Calculated properties

1. HfTiGe2 (Amm2), (010) surface, 5.7 Å film: LDA (remark: doubtful: it includes the strain energy of another functional's geometry) surface energy 1.93 J/m2
2. RhCoAl2(110) surface (P4/mmm, #123), 8.3 Å thick film: PET-OMat-S (machine-learned potential) surface energy 1.90 J/m2
3. CaCuP(11-20) surface (P63/mmc, #194), 4.0 Å thick film: PET-MAD-S 1.6 (machine-learned potential) surface energy 1.18 J/m2
4. ordered GaP0.5Sb0.5(11-20) surface (P3m1, #156), 4.1 Å thick film: PET-OMAD-S (machine-learned potential) surface energy 0.46 J/m2
5. ZrO2(100) surface (Pca21, #29), 10.5 Å thick film: r2SCAN surface energy 1.45 J/m2; vs observed: ZrO2 (monoclinic, P21/c): mean surface energy = 1.9 J/m² (surface enthalpy, derived from calorimetric data)
6. HfMoAs2(010) surface (Imm2, #44), 5.3 Å thick film: PET-OMAD-S (machine-learned potential) surface energy 2.15 J/m2
7. ilmenite-type LiTaO3(0001) surface, 9.7 Å thick film: MACE-MPA-0 (machine-learned potential) surface energy 0.30 J/m2
8. zinc-blende GaP (F-43m), (110) surface, 21.1 Å film: r2SCAN (remark: doubtful: it includes the strain energy of another functional's geometry) surface energy 0.91 J/m2; vs observed: surface energy = 1.9 J/m² (zinc-blende, (110) face)
9. CoNiSi2(010) surface (Pmn21, #31), 5.2 Å thick film: RPBE (remark: doubtful: it includes the strain energy of another functional's geometry) surface energy 2.41 J/m2
10. MgCdZn2S4(11-20) surface (P3m1, #156), 5.9 Å thick film: PET-OMat-S (machine-learned potential) surface energy 0.39 J/m2
11. BaSe2(010) surface (C2/c, #15), 12.0 Å thick film: r2SCAN surface energy 0.61 J/m2
12. InF3 (R-3c), (11-20) surface, 13.5 Å film: LDA (remark: doubtful: it includes the strain energy of another functional's geometry) surface energy 0.89 J/m2
13. YLuO3(11-20) surface (P3m1, #156), 7.2 Å thick film: revPBE (remark: doubtful: it includes the strain energy of another functional's geometry) surface energy 1.32 J/m2
14. ordered Cd0.5Zn0.5Te(11-20) surface (R3m, #160), 6.8 Å thick film: PW91 (remark: doubtful: it includes the strain energy of another functional's geometry) surface energy 0.22 J/m2
15. Ru2Ir (Immm), (100) surface, 9.5 Å film: r2SCAN surface energy 3.18 J/m2
16. RuPdSi4(11-20) surface (R-3m, #166), 8.1 Å thick film: PBE surface energy 1.13 J/m2
17. anatase TiO2(110) surface, 6.7 Å thick film: PBE surface energy 1.20 J/m2; vs observed: TiO2 (anatase, I41/amd): mean surface energy = 0.74 J/m² (anhydrous surface)
18. BaAlSiH(11-20) surface (P3m1, #156), 10.8 Å thick film: PBEsol surface energy 0.92 J/m2
19. rock-salt RbF(001) surface (Fm-3m, #225), 5.7 Å thick film: PBE+D3(BJ) (remark: doubtful: it includes the strain energy of another functional's geometry) surface energy 0.26 J/m2
20. stishovite (SiO2) (P42/mnm, #136), (100) surface plane, 4.2 Å thick film: PBEsol surface energy 1.27 J/m2; vs observed: SiO2 (amorphous): mean surface energy = 0.27 J/m² (surface enthalpy)
21. Cd2HgSTe2(010) surface (Imm2, #44), 4.5 Å thick film: PET-MAD-S 1.6+D3(BJ) (machine-learned potential) surface energy 0.32 J/m2
22. rock-salt CdO(001) surface, 16.7 Å thick film: SevenNet-l3i5 (machine-learned potential) surface energy 0.52 J/m2; vs observed: CdO (Fm-3m): mean surface energy = 0.5 J/m² (rough surface enthalpy from heat of dissolution of powder, heat of solution calorimetry)
23. SrZn2Sb2(11-20) surface (P-3m1, #164), 6.7 Å thick film: MACE-MPA-0 (machine-learned potential) surface energy 0.47 J/m2
24. Ba2Ag2CS(11-20) surface (P-6m2, #187), 6.4 Å thick film: LDA (remark: doubtful: it includes the strain energy of another functional's geometry) surface energy 0.70 J/m2
25. CuAl6 (C2/m), (100) surface, 8.9 Å film: PET-OMAD-S (machine-learned potential) surface energy 1.10 J/m2
26. ordered PtGe0.5Si0.5(010) surface (Pmc21, #26), 11.9 Å thick film: r2SCAN (remark: doubtful: it includes the strain energy of another functional's geometry) surface energy 1.79 J/m2
27. CoCu5(001) surface (P2/m, #10), 6.2 Å thick film: PBEsol surface energy 1.69 J/m2
28. Pd(110) surface, 4.1 Å thick film: PBEsol surface energy 2.01 J/m2; vs observed: Pd (fcc, Fm-3m): mean surface energy = 2.1 J/m²
29. ScTaO4 (Cmmm), (100) surface, 13.4 Å film: MACE-MPA-0 (machine-learned potential) surface energy 1.48 J/m2
30. Li2AgP(0001) surface (P63/mmc, #194), 15.3 Å thick film: PBE surface energy 0.45 J/m2
31. ordered Sn0.5Ge0.5Te(11-20) surface (R3m, #160), 4.3 Å thick film: r2SCAN (remark: doubtful: it includes the strain energy of another functional's geometry) surface energy 0.17 J/m2
32. BeZnO2 (I-42d), (110) surface, 4.5 Å film: PBEsol surface energy 1.27 J/m2